Calculated properties

corundum-type In₂S₃ was studied in MPB, on r²SCAN+rVV10 with the gap of HSE06 (remark: the shortest wavelength that was tried), where its shortest wavelength at which a waveguide's dispersion is anomalous equals 928 nm.

Within r2SCAN meta-GGA, La2ON [R-3m] is found to have a calculated band gap of 0.00 eV.

Within r²SCAN+U, LiLa₂NbO₆ [P2₁/c] is found to have a volume of 12.9 Å³/atom.

A (1 1 0)-oriented surface of Li₃TiIn₄ [P4/mmm] was studied in r2SCAN meta-GGA, where its work function equals 3.87 eV.

Within r²SCAN+U, La₂ZnNiO₆ [P2₁/c] is found to have a density of 7.18 g/cm³ and an energy above competing phases of 2 meV/atom.

Within r2SCAN meta-GGA, LaPt₆B₂ [P6/mmm] is found to have a formation energy of -0.76 eV/atom.

LaYTe₃ [Cmcm] was studied in r2SCAN meta-GGA, where its lattice thermal conductivity along a at 300 K by the Boltzmann equation in r2SCAN equals 1.58 W/(m K), its lattice thermal conductivity along b at 300 K by the Boltzmann equation in r2SCAN equals 0.90 W/(m K), its lattice thermal conductivity along c at 300 K by the Boltzmann equation in r2SCAN equals 1.05 W/(m K), its free path beyond which half of the heat is carried at 300 K by the Boltzmann equation in r2SCAN equals 5.6 nm, its mean lattice thermal conductivity with one isotope of each element at 300 K by the Boltzmann equation in r2SCAN equals 1.18 W/(m K) and its share of the heat-carrying phonons' scattering that is by four-phonon collisions at 300 K by the Boltzmann equation in r2SCAN equals 14.5 %.

Within r2SCAN meta-GGA, the (0001) surface of Ho4S3 [R-3m] is found to have a surface energy of 1.11 J/m2.

β-Sr₂SiO₄ [P2₁/c] (temperature: 300, mass of: Sr, mass: 18.4) was studied in Boltzmann equation in r²SCAN, with Sr's mass set to 18.4, where its mean lattice thermal conductivity at 300 K by the Boltzmann equation in r2SCAN, with one element's mass changed equals 2.86 W/(m K), its lattice thermal conductivity in its best direction at 300 K by the Boltzmann equation in r2SCAN, with one element's mass changed equals 3.66 W/(m K), its lattice thermal conductivity in its worst direction at 300 K by the Boltzmann equation in r2SCAN, with one element's mass changed equals 2.41 W/(m K), its ratio of the best direction's lattice thermal conductivity to the worst's at 300 K by the Boltzmann equation in r2SCAN, with one element's mass changed equals 1.52, its mean lattice thermal conductivity with one isotope of each element at 300 K by the Boltzmann equation in r2SCAN, with one element's mass changed equals 2.86 W/(m K) and its mean width of the phonons, as a share of their frequency, at 300 K by the Boltzmann equation in r2SCAN, with one element's mass changed equals 3.54 %.

MgIn2S4 [P4122] (temperature: 300, grain: 50) was studied in r²SCAN+rVV10, where its lattice thermal conductivity along c at 300 K by the Boltzmann equation in r2SCAN equals 6.19 W/(m K) and its share of the lattice thermal conductivity in r2SCAN with dispersion forces at 300 K that is left in grains of 50 nm equals 31.4 %.

Within r2SCAN meta-GGA, InAlSeS₂ [Cc] is found to have a shear modulus of 16 GPa and a Young's modulus of 40 GPa.

Within HSE06 hybrid DFT, TaNbO₄ [I4₁md] is found to have a formation energy of -2.65 eV/atom.